{"compound": "pseudocubic Si₃P₄", "space_group": "P-43m", "system": "Pᵢ, in the growth regime where the defect forms most readily", "method": "r2SCAN with HSE06 band edges", "remark": "further charges may be stable", "formation energy with Fermi level in mid gap [eV]": 2.54}
{"compound": "(1 1 1)-oriented monoclinic ScCu₂O₄ surface", "space_group": "C2/c", "system": "outermost layer Cu, subsurface 2 O and, on the other side, outermost layer 2 O, subsurface ScO", "method": "r2SCAN", "mean surface energy [J/m²]": 1.17, "filled surface states above valence top [eV]": 0.36, "mean tensile surface stress averaged over directions [N/m]": 2.7}
{"compound": "Al2TeSe2", "space_group": "I41md", "system": "interstitial H", "method": "DD-RSH-CAM", "transition level above valence band (+1/-1) [eV]": 1.74, "transition level below conduction band (+1/-1) [eV]": 2.05}
{"compound": "SrPdAgGe2", "space_group": "I-4m2", "system": "(001) surface, ending in Sr over Ge and, on the other side, ending in Ge over PdAg", "method": "r2SCAN", "mean surface energy [J/m²]": 1.00, "mean tensile surface stress averaged over directions [N/m]": -0.6}
{"compound": "Hg2GeO4", "space_group": "Fddd", "system": "(111) surface, ending in Hg over O", "method": "r2SCAN", "outer atoms move out from slab middle (Hg) [Å]": -1.09}
{"compound": "MoS₂", "system": "interstitial Cl (Clᵢ) diffusion, bulk 2H, q = -1", "method": "RPA+ on r2SCAN's orbitals", "remark": "r2SCAN's barrier changed by -0.26 eV from the smaller supercell to the larger, so it may not be converged in the cell's size; r2SCAN's gap at that k-point is only 0.27 eV in one structure, and the RPA is unsure at small gaps; this method missed its lab check", "migration barrier (within the (0 0 1) plane) [eV]": 1.23}
{"compound": "(2 0 -1)-oriented monoclinic TaS₃ surface", "space_group": "C2/m", "system": "outermost layer 2 S, subsurface Ta, S, S, S and S and, on the other side, outermost layer S, subsurface S, Ta, S, S and Ta", "method": "r2SCAN+rVV10", "mean surface energy [J/m²]": 0.45, "mean tensile surface stress averaged over directions [N/m]": 0.5}
{"compound": "GeO₂", "system": "interstitial Al (Alᵢ) diffusion, α-quartz, q = +1", "method": "HSE06", "remark": "this method missed its lab check", "migration barrier (in all three dimensions) [eV]": 2.71}